Computed values

* a-SiO2 with an OH site density of 4.1 sites/nm², reaction O-[C3H9Si]* + HfCp2Cl2 → O-Hf(C5H5)2Cl* + [C3H9Si]Cl (HfCp2Cl2 = dichlorobis(cyclopentadienyl)hafnium) at a full inhibitor layer of (dimethylamino)trimethylsilane (bound by SiMe3(NMe2) + H* → SiC3H9* + C2H7N; 2.8 per nm²), less one molecule per cell,, in-plane cell area 1.45 nm²: rev-vdW-DF2//r2SCAN+rVV10 (remark: not checked against measurements; a higher saddle may lie on the way; one patch of a glass that a learned potential made; the slab has a lower form) transition-state energy (relative to the separated reactants) 2.41 eV, activation barrier (from the adsorbed state) 3.17 eV
* bare Cu(111), reaction Ru(EtCp)2 → C14H17Ru* + H* (by C-H scission; Ru(EtCp)2 = bis(ethylcyclopentadienyl)ruthenium) at a full inhibitor layer of ethanethiol (bound by EtSH → C2H5S* + ½ H2; 6.1 per nm²), less one molecule per cell,, 1.48 nm² cell: rev-vdW-DF2//r2SCAN+rVV10 (remark: not checked against measurements) transition-state energy (relative to the separated reactants) 1.03 eV, activation barrier (from the adsorbed state) 1.71 eV, shift of the transition-state energy by the inhibitor (inhibited less uninhibited surface, each at its best site) 0.69 eV, reaction energy (from the separated reactants to the adsorbed products) 0.56 eV